First-principles data

Compound & Space group & Method & Result \\
\hline
Na$_{4}$FeI$_{6}$F & F-43m & HSE & calculated band gap 1.79 eV \\
PbCo$_{2}$Cl$_{6}$ & C2/m & r2SCAN+U+rVV10 shifted to the HSE06 gap & refractive index at 589 nm (along b) 1.89; refractive index at 589 nm (at 10° from c) 1.91; refractive index at 589 nm (nearly perpendicular to the bc plane) 1.93 \\
Gd$_{2}$Mn$_{2}$O$_{5}$S$_{2}$ & I4/mmm & r²SCAN & formation energy -2.35 eV/atom \\
Fe7Rh & Im-3m & r²SCAN & reflectance (450 nm) 53 %; reflectance (550 nm) 55 %; reflectance (633 nm) 54 %; reflectance (650 nm) 54 % \\
CuZn2 & C2/m & r²SCAN & wavelength (dip in reflectance) 570 nm; reflectance (dip in reflectance) 44 % \\
Na$_{3}$IrBr$_{6}$ & P2$_{1}$/c & r2SCAN+rVV10 & nearest neighbours (Ir–Br) 2.50 Å; nearest neighbours (Na–Br) 2.87 Å \\
Cs$_{2}$CO$_{3}$ (caesium carbonate) & Pnma & r2SCAN + SOC & r2SCAN gap with the coupling 3.69 eV \\
C$_{39}$H$_{31}$NO$_{4}$S & P1 & r2SCAN+rVV10 & electron density of states mass 5.9 m_e; effective density of conduction states at 300 K 3.6e+20 per cm³; distance to the next conduction band 0.19 eV; hole density of states mass 13 m_e; effective density of valence states at 300 K 1.2e+21 per cm³; distance to the next valence band 0.70 eV \\
Sc$_{2}$MgZn$_{3}$ & P-3m1 & r²SCAN & reflectance (450 nm) 48 %; reflectance (550 nm) 49 %; reflectance (633 nm) 48 %; reflectance (650 nm) 48 % \\
Ca$_{2}$TaWO$_{6}$ & R3 & r2SCAN+U & largest spin moment within a sphere 1.41 μB \\
CsInPo2 & I4/mcm & r2SCAN + SOC & valence spin splitting 0.00 meV; valence spin splitting coefficient α 0.00 eV Å; conduction spin splitting 0.00 meV; conduction spin splitting coefficient α 0.00 eV Å \\
CsRhF$_{5}$ & Imma & HSE & calculated least direct gap 2.65 eV \\